Simulation summary

r2SCAN+rVV10//rev-vdW-DF2 predicts that the reaction SiH2I2* → SiHI2* + H* on Co/Si-terminated CoSi(100) precovered with 3.2 Me-amd per nm² (1.56 nm² cell, Me-amd: N,N'-dimethylacetamidinate) (remark: the same calculation in rev-vdW-DF2 missed its lab check on clean surfaces' barriers; the layer rearranges into a lower form than its reference; the layer has a lower arrangement that the search missed; the barrier may be too low, as DFT didn't follow the whole path; the slab's lower magnetic state isn't used) has a reverse activation barrier from the separately adsorbed products of 1.40 eV.
optB88-vdW//rev-vdW-DF2 predicts that the dissociation of adsorbed H2O into OH* and H* on Rh(211) bearing 1.7 hexafluoroacetylacetonate per nm² (1.78 nm² cell, hfac: hexafluoroacetylacetonate) (remark: the same calculation in rev-vdW-DF2 missed its lab check on clean surfaces' barriers; the layer has a lower arrangement that the search missed; counts from the reactant's rearranged layer; the search may have missed a lower arrangement of the layer) has a reverse activation barrier from the separately adsorbed products of 1.19 eV.
RPBE//rev-vdW-DF2 gives Si3H8* → SiH3SiH2SiH2* + H* on Mo3Si(110), Si-terminated, 3.7 N(CH3)2 nm⁻² precoverage (in-plane cell area 1.35 nm²) (remark: the layer rearranges into a higher form than its reference, and a lower one may exist; the search may have missed a lower arrangement of the layer) a reverse activation barrier from the separately adsorbed products of 0.48 eV, an energy of the transition state relative to the gas-phase reactant of 0.15 eV and an energy of the transition state less that on the clean surface, both relative to the gas of 0.93 eV.
rev-vdW-DF2 predicts that the dissociation of adsorbed Si2H6 into adsorbed SiH3SiH2 and H on Cl-precovered Ru(0001) (5.9 Cl atoms per nm²) (in-plane cell area 1.02 nm²) (remark: this method missed its lab check on clean surfaces' barriers; an adsorbate has partly split) has a reverse activation barrier from the separately adsorbed products of 0.59 eV.
RPBE//rev-vdW-DF2 predicts that HCOOH(a) → HCO(a) + OH(a) on Mo(321) precovered with 3.0 × 10¹⁴ (CH3)3CN/cm² (in-plane cell area 1.67 nm²) (remark: the layer has a lower arrangement that the search missed; counts from the reactant's rearranged layer; the top may be too high, as its layer is in a higher form than the reactant's; the search may have missed a lower arrangement of the layer) has a reverse activation barrier from the separately adsorbed products of 2.44 eV.
RPBE//rev-vdW-DF2 gives Si3H8* → SiH3SiH2SiH2* + H* on TaSi2(10-12), Si-terminated, 3.9 N(CH3)2 nm⁻² precoverage (in-plane cell area 1.53 nm²) (remark: the surface itself rearranges; the layer rearranges into a higher form than its reference, and a lower one may exist; an adsorbed state may be short-lived) a reverse activation barrier from the separately adsorbed products of 1.15 eV.